DFT results

Within r2SCAN with half a core hole, an O atom (of a hydroxyl; neighbours Ga at 1.86 Å (which has 4 O), Zn at 1.95 Å (4 O); H at 0.973 Å; 0.97 Å from the defect) at interstitial H (charge +1; as a hydroxyl; nearest metals Ga at 2.4 Å, Zn at 2.6 Å, Zn at 2.9 Å, Ga at 3.2 Å and Zn at 3.2 Å) in amorphous GaZnO_x (Ga/Zn = 1/1) (broadened by 1 eV, energy scale aligned to the experimental peak of ZnO) (remark: not checked against measurements; a learned potential made the glass; includes a lasting rearrangement of the glass) is found to have an absolute height of the 1st of 2 peaks in the oxygen K-edge absorption spectrum of 1.75 Mb and a peak absorption cross section at the oxygen K edge (2nd peak out of 2) of 0.57 Mb.
An O atom (neighbours In at 2.06 Å (which has 5 O), In at 2.11 Å (5 O), In at 2.15 Å (5 O)) in amorphous In-Ga oxide (In:Ga = 2:1) (defect-free, quenched sample 6, 1 eV broadening, energy scale calibrated to ZnO's measured peak) was studied in LAK with a full core hole on r2SCAN geometries (remark: not checked against measurements; a learned potential made the glass), where its absolute height of the 1st of 2 peaks in the oxygen K-edge absorption spectrum equals 1.00 Mb and its peak absorption cross section at the oxygen K edge (2nd peak out of 2) equals 0.58 Mb.